Simulation summary

- Sn3SrS4 (No. 6): hybrid DFT (HSE06) net spin moment 0.0 μ_B/atom
- BiNdSr2O6 (No. 14): DFT (r2SCAN) (remark: 4f moments left out) net spin moment 0.0 μ_B/atom